Compound  Symmetry  System  experimental value  Functional  Result
TaW₃Si₈  Pmmm, no. 47  (001) in-plane biaxial strain of +1%  -  PBE  mean density of states in a window of roughly ±0.4 eV centred on E_F 0.217 states/eV per atom; energy relative to the unstrained structure 3.975 meV atom⁻¹; average of the two in-plane principal stresses (tension taken as positive) 4.498 GPa
Ag  Fm-3m  -  shear modulus 29 GPa (fcc), Young's modulus 75.8 GPa (fcc, average), C11 122 GPa (fcc), C12 92 GPa (cubic, single crystal, 298 K, adiabatic)  r2SCAN  mean density of states in a window of roughly ±0.2 eV centred on E_F 0.258 states/eV per atom; average Fermi velocity 14.71 10⁵ m/s; Voigt–Reuss–Hill shear modulus 30.06 GPa; Young's modulus (Voigt–Reuss–Hill average) 82.30 GPa; c11 125.9 GPa; c12 94.03 GPa
ordered InAs₀.₅Sb₀.₅  P-4m2, no. 115  -  -  PET-MAD-S 1.6 (machine-learned potential)  formation energy from the elements 0.0 eV per atom
Li₆CuVF₁₂  R-3, no. 148  -  -  r2SCAN  highest spin magnetic moment among all atomic sites 1.050 Bohr magnetons